First-principles data

[DFT (PBEsol)] Co4PtAl5 (P4/mmm), +1.12% shear strain between [110] and [001]: density of states within about 0.2 eV of the Fermi energy = 0.350 states/eV per atom, strain-induced change in total energy = 0.587 meV/atom, shearing stress (τ) = 1.411 GPa
[r2SCAN-L] B2 IrAl (Pm-3m), -0.75% uniaxial strain along [001]: density of states within about 0.2 eV of the Fermi energy = 0.293 states/eV per atom, Fermi velocity averaged over the Fermi surface = 3.530 10⁵ m/s, strain-induced change in total energy = 0.693 meV/atom, axial stress under uniaxial loading (tensile positive) = -1.961 GPa
[r2SCAN+rVV10] MoTiCN (R3m), at 7.5 GPa: density of states within about 0.2 eV of the Fermi energy = 0.357 states/eV per atom, Fermi velocity averaged over the Fermi surface = 5.666 10⁵ m/s
[SOGGA11] WMo5Al2 (P-4m2): density of states within about 0.2 eV of the Fermi energy = 0.460 states/eV per atom
[DFT (PBEsol)] Ag5In (R32): density of states within about 0.2 eV of the Fermi energy = 0.290 states/eV per atom, isotropic shear modulus μ (Hill approximation) = 27.83 GPa, Young's modulus (Voigt–Reuss–Hill average) = 77.01 GPa, stiffness matrix element C11 = 150.1 GPa, stiffness matrix element C12 = 105.9 GPa, stiffness matrix element C13 = 73.48 GPa
[HSEsol] Ti4Zn (I4/mmm) (remark: doubtful: it relaxed to a cell whose proportions differ from the given one's by over 8%): density of states within about 0.2 eV of the Fermi energy = 0.744 states/eV per atom, isotropic shear modulus μ (Hill approximation) = 68.18 GPa, Young's modulus (Voigt–Reuss–Hill average) = 173.8 GPa, stiffness matrix element C11 = 236.6 GPa, stiffness matrix element C12 = 32.17 GPa, stiffness matrix element C13 = 116.5 GPa
[r2SCAN meta-GGA] Ni2AuAg3 (P4/mmm): density of states within about 0.2 eV of the Fermi energy = 0.838 states/eV per atom, spin polarization P close to the Fermi level = -61.18 %, highest spin magnetic moment among all atomic sites = 0.387 μB
[HSEsol] La2PtAl3 (R-3m), at 2 GPa: density of states within about 0.2 eV of the Fermi energy = 0.424 states/eV per atom
[SCAN] 2H-VTe2 (P63/mmc): density of states within about 0.2 eV of the Fermi energy = 0.263 states/eV per atom, spin polarization P close to the Fermi level = 78.39 %, highest spin magnetic moment among all atomic sites = 1.307 μB
[WC] Mn6N (P-31m), +1.6% biaxial strain in the (0001) plane, other dimensions held: density of states within about 0.2 eV of the Fermi energy = 1.121 states/eV per atom
[WC] AgSc2Au (Fm-3m), on the lattice of MgSc2Au: density of states within about 0.2 eV of the Fermi energy = 0.827 states/eV per atom, Fermi velocity averaged over the Fermi surface = 3.976 10⁵ m/s
[r2SCAN+SOC] Ta3Ru (Immm): density of states within about 0.2 eV of the Fermi energy = 0.482 states/eV per atom, Fermi velocity averaged over the Fermi surface = 5.125 10⁵ m/s, total energy with respect to the P4/mmm structure = 28.75 meV/atom
[r2SCAN+D3(BJ)] MgTi2Au3 (P4/mmm): density of states within about 0.2 eV of the Fermi energy = 0.631 states/eV per atom, spin polarization P close to the Fermi level = 21.69 %, highest spin magnetic moment among all atomic sites = 0.833 μB
[mBEEF] VIrPd (P6_3/mmc), on the lattice of VIrCo: density of states within about 0.2 eV of the Fermi energy = 0.828 states/eV per atom
[WC] B4AlSb3As2 (Imm2), +2.25% uniaxial strain along [001]: density of states within about 0.2 eV of the Fermi energy = 0.076 states/eV per atom
[BEEF-vdW] TaZrVN3 (P-6), on the lattice of TaNbVN3: density of states within about 0.2 eV of the Fermi energy = 0.388 states/eV per atom
[DFT (PBEsol)] Mo3Si2 (P4/mbm), on the lattice of Nb3Si2 (remark: doubtful: the average over energy may be far from the value at the Fermi level itself, and can even change the other way): density of states within about 0.2 eV of the Fermi energy = 0.713 states/eV per atom
[HSEsol] Y5B (R-3m) (remark: doubtful: the average over energy may be far from the value at the Fermi level itself, and can even change the other way): density of states within about 0.2 eV of the Fermi energy = 1.018 states/eV per atom
[HSE06 hybrid DFT] Ti2AuB2 (Cmmm): density of states within about 0.2 eV of the Fermi energy = 0.258 states/eV per atom
[PBEsol+SOC] W2Pt3 (I4/mmm): density of states within about 0.2 eV of the Fermi energy = 0.751 states/eV per atom
[LDA (VWN)] Ge2SSe2Te (P3m1), on the lattice of Zr2SSe2Te: density of states within about 0.2 eV of the Fermi energy = 0.402 states/eV per atom
[r2SCAN meta-GGA] Cd2Ag3 (Immm), -3% uniaxial strain along [001]: density of states within about 0.2 eV of the Fermi energy = 0.267 states/eV per atom, strain-induced change in total energy = 4.244 meV/atom, axial stress under uniaxial loading (tensile positive) = -2.510 GPa
[r2SCAN meta-GGA] ZrVMo (P3m1), on the lattice of ZrNbMo: density of states within about 0.2 eV of the Fermi energy = 1.186 states/eV per atom, Fermi velocity averaged over the Fermi surface = 2.915 10⁵ m/s, ħω_p (directional average) = 4.305 eV, basal-plane Drude plasma energy ħω_p = 3.605 eV, Drude ħω_p (c-axis component) = 5.441 eV, ⟨ρλ⟩ (orientational average) = 9.540 10⁻¹⁶ Ω m²
[DFT (PBEsol)] Al2PtPd (P4/mmm), on the lattice of Mg2PtPd: density of states within about 0.2 eV of the Fermi energy = 0.420 states/eV per atom, Fermi velocity averaged over the Fermi surface = 6.612 10⁵ m/s, ħω_p (directional average) = 7.133 eV, basal-plane Drude plasma energy ħω_p = 6.710 eV, Drude ħω_p (c-axis component) = 7.911 eV, ⟨ρλ⟩ (orientational average) = 8.896 10⁻¹⁶ Ω m²